Simulation summary

r2SCAN run on Cu3HfSe4 (P-43m) finished: shear modulus = 17 GPa, Young's modulus = 44 GPa
r2SCAN run on Zr2WOs3 (R-3m) finished: shear modulus = 82 GPa, Young's modulus = 224 GPa
LDA run on Ta3ZnSi5 (tantalum zinc silicide) (C2) finished: shear modulus = 135 GPa, Young's modulus = 329 GPa
r2SCAN run on Hf2Si2AsTe (Pmma) finished: shear modulus = 70 GPa, Young's modulus = 173 GPa
PBEsol run on PdPtTlIn intermetallic (Cmcm) finished: shear modulus = 28 GPa, Young's modulus = 79 GPa
r2SCAN run on Zr9Sn4N6 (zirconium tin nitride) (R-3m) finished: shear modulus = 94 GPa, Young's modulus = 237 GPa
r²SCAN+rVV10 run on Cu2CdGeSe3S (Cm) finished: shear modulus = 25 GPa, Young's modulus = 68 GPa
r²SCAN+rVV10 run on KInTe2 (potassium indium telluride) (R-3m) finished: shear modulus = 17 GPa, Young's modulus = 43 GPa
r²SCAN+rVV10 run on NiPdTe2Se2 (Pm) finished: shear modulus = 28 GPa, Young's modulus = 74 GPa
r²SCAN+rVV10 run on CsZnScS3 (cesium zinc scandium sulfide) (Cmcm) finished: shear modulus = 26 GPa, Young's modulus = 63 GPa
r2SCAN run on CaNiPt4 (P-6m2) finished: shear modulus = 69 GPa, Young's modulus = 183 GPa
r²SCAN+rVV10 run on BiZnReO7 (bismuth zinc rhenium oxide) (P-3) finished: shear modulus = 24 GPa, Young's modulus = 63 GPa
r2SCAN run on La17ScZn17GeSi18 (Pm) finished: shear modulus = 62 GPa, Young's modulus = 148 GPa
r2SCAN run on La4RuGaTe2 (lanthanum ruthenium gallium telluride) (R-3m) finished: shear modulus = 26 GPa, Young's modulus = 68 GPa
r2SCAN run on ordered Al2PI1.625Br1.375 (P1) finished: shear modulus = 9 GPa, Young's modulus = 22 GPa
r2SCAN run on InSn4Te2 (indium tin telluride) (R-3m) finished: shear modulus = 17 GPa, Young's modulus = 42 GPa
r2SCAN run on Ti5Re3OsPd (P4/mmm) finished: shear modulus = 95 GPa, Young's modulus = 250 GPa
r2SCAN run on Mg3(SO4)2(SeO4) (I4_1/amd) finished: shear modulus = 43 GPa, Young's modulus = 113 GPa
r2SCAN run on K2ZnTe2 (potassium zinc telluride) (Ibam) finished: shear modulus = 9 GPa, Young's modulus = 24 GPa
r2SCAN run on RuRhIr2Pt2 intermetallic (P2/m) finished: shear modulus = 143 GPa, Young's modulus = 373 GPa
r2SCAN run on V2B2C (R-3m) finished: shear modulus = 209 GPa, Young's modulus = 496 GPa
r2SCAN run on MgZrS2 (P63/mmc) finished: shear modulus = 70 GPa, Young's modulus = 173 GPa
r²SCAN+rVV10 run on Zn4Be16Se19 (I-4) finished: shear modulus = 51 GPa, Young's modulus = 124 GPa
r2SCAN run on Ti3Ni3Sb4 (titanium nickel antimonide) (I-43d) finished: shear modulus = 43 GPa, Young's modulus = 115 GPa